First-principles data

With RPBE at r2SCAN's lattice, we obtain for a Li_i-Cu_Ga pair in zinc-blende GaAs [F-43m] (charge state -1, C_3v symmetry) a d(Li–Cu) at the defect (64-atom host supercell, 1 k-point) of 2.405 Å.

Calculations on phosphorus trapped by the oxygen vacancy in IrO2 [P4_2/mnm] (P adjacent to 3 Ir and 1 O) with r2SCAN meta-GGA yield a P Bader charge of 0.77 e and a Bader atomic volume of phosphorus of 12.3 Å^3.

Calculations on an In atom (neighbours O at 2.20, 2.22, 2.29, 2.31 and 2.38 Å; H at 1.90 Å; nearest metal Ga at 3.31 Å; 1.9 Å from the defect) at an O vacancy holding one H (charge +1; as H on metal; the missing O was bonded to 4 In; nearest metals In at 2.2 Å, In at 2.2 Å, In at 2.4 Å, In at 2.6 Å and In at 3.6 Å) in amorphous In-Ga-O with In:Ga = 2:1 with r2SCAN meta-GGA (remark: not checked against measurements; a learned potential made the glass; without the cell's charged background, about 0.2 eV higher per unit of positive charge; with the core hole its sign may differ) yield an In 1s binding energy shift without final-state effects, relative to the In average in the defect-free film of 0.84 eV and an initial-state In 1s core-level shift (CLS) from the same atom's binding energy in the pristine structure of 0.21 eV.

With HISS, we obtain for a vacancy of O next to interstitial H in α-quartz SiO2 [P3221] (net spin 0 μB at charge +3 and 1 μB at charge +2) (remark: one charge is never the lowest (negative U); the pair isn't bound at some charges; an unsure charge correction; such values missed their lab check) a vertical transition energy for radiative electron capture, initial charge state +3 of 2.39 eV, a vertical optical transition energy for electron ionization at q = +2 of 7.24 eV, a photon energy of vertical emission on hole capture at charge +2, if radiative of 1.73 eV and a vertical photoionization energy for hole emission from charge state +3 of 6.58 eV.